Compound & Case & Theory & Substitutional energy [eV] \\
\hline
Ta2Te3 & substitutional Se impurity at the Te site (site 1 of 3) in a sheet, sublattice concentration 1/18 & TM & -0.61 \\